Simulation summary

r2SCAN predicts that LiPbLuO4 [Cc, No. 9] has a total magnetic moment per atom of 0.0 μ_B/atom.

r2SCAN predicts that WReCo3Ni3 [P-6m2, No. 187] has a V/N of 12 Å³ per atom.

r2SCAN gives Re2Co21B6 [Fm-3m, No. 225] a calculated bandgap of 0.0 eV.

r²SCAN+rVV10 gives Sr(OH)F·2H2O [Cmc21, No. 36] a total magnetic moment per atom of 0.0 μ_B/atom.

r2SCAN predicts that CaEu2Cl2F4 [I4/mmm, No. 139] has a heat of formation of -3.7 eV/atom.

r²SCAN+U predicts that RbFeMoF6 [I-4m2, No. 119] has a heat of formation of -2.8 eV/atom.

r²SCAN+U gives anhydrous alum KTi(SO4)2 (remark: the magnetic order is undecided) a total magnetic moment per atom of 0.0 μ_B/atom.

r²SCAN+rVV10 gives ReCl5 [I4/m, No. 87] a heat of formation of -0.7 eV/atom. Experiment gives ReCl5 (P21/c) a formation enthalpy of -373 kJ/mol, or -0.644 eV/atom (298 K).

PBE predicts that CsTl4F5 [Ama2] has a total magnetic moment per atom of 0.0 μ_B/atom.

r²SCAN+rVV10 predicts that MgBe3Se4 [P-43m, No. 215] has a total magnetic moment per atom of 0.0 μ_B/atom.

r2SCAN gives CsTe2O6 [R-3m, No. 166] a density of 5.66 g/cc, a formation energy with respect to competing phases of -98 meV per atom and a cohesive energy of 3.76 eV/atom.

PBE gives Cs2Pd3S4 [Fmmm] a density of 4.66 g/cc, a formation energy with respect to competing phases of -116 meV per atom and a cohesive energy of 3.53 eV/atom. Experiment gives Cs2Pd3S4 (C2/m) a density of 5.07 g/cm³ (X-ray).

r²SCAN+U+rVV10 fit to orders predicts that VBr3 [P-1, No. 2] has a Curie-Weiss temperature from energy mapping of 65 K. Experimentally, VBr3 (BiI3 type, R-3) has a Curie-Weiss temperature of -20 K (90 to 293 K).

r2SCAN predicts that Na2Ba2ZrO5 [P4/mmm] has a total magnetic moment per atom of 0.0 μ_B/atom.

r²SCAN+U predicts that Sr2CoSi2O7 [P42/mnm, No. 136] has a density of 4.00 g/cc and a formation energy with respect to competing phases of 12 meV per atom.

HSE06 predicts that Li2CrO3 [Fddd] has a calculated direct band gap of 2.57 eV.